Computed values

At the r2SCAN + Landauer transport level, Ni substituting for Al at the Σ5 (310)[001] symmetric tilt grain boundary in CsCl-type RuAl (1.18 solute atoms per nm²) (remark: this method missed its lab check on pure metals' clean boundaries; what a magnetic solute adds depends strongly on the functional; the functionals differ on the solute's moment; may not be converged) shows an increase in resistance-area product over the clean boundary of 0.080 fΩ m², a RA product of 2.47 fΩ m², a mean electron reflection probability of 76.4 % and a G/A (Landauer) of 0.3088 ×10¹⁵ S/m².

According to LAK + Landauer transport, Ru at the Σ3 (111)[1-10] symmetric tilt grain boundary (coherent twin) in fcc Cu (substituting for Cu, 3.01 solute atoms per nm²) (remark: the same calculation in r2SCAN missed its lab check on pure metals' clean boundaries; the solute hardly binds there; the solute's site lies off the boundary plane; may not be converged) has an increase in resistance-area product over the clean boundary of 0.425 fΩ m², a RA product of 0.451 fΩ m², a mean electron reflection probability of 33.5 % and a G/A (Landauer) of 0.7422 ×10¹⁵ S/m².

At the r2SCAN + Landauer transport level, interstitial O at the asymmetric 53° grain boundary (12 -10 -2 3)/(-4 -6 10 13) in hcp Ru (site ranked 47 of 161 from the most stable by a learned potential, 0.77 solute atoms per nm²) (remark: this method missed its lab check on pure metals' clean boundaries) shows an increase in resistance-area product over the clean boundary of 0.050 fΩ m², a RA product of 0.837 fΩ m², a mean grain-boundary reflection probability for electrons from the (12 -10 -2 3) grain of 53.5 %, a mean grain-boundary reflection probability for electrons from the (-4 -6 10 13) grain of 60.5 % and a G/A (Landauer) of 0.6812 ×10¹⁵ S/m².

According to r2SCAN + Landauer transport, P solute at the Σ5(001) twist GB in bcc Mo (solute in place of Mo, solute density per area 1.01 nm⁻²) (remark: this method missed its lab check on pure metals' clean boundaries; may not be converged) has an increase in resistance-area product over the clean boundary of 0.010 fΩ m², a RA product of 1.13 fΩ m², a mean electron reflection probability of 58.3 % and a G/A (Landauer) of 0.5160 ×10¹⁵ S/m².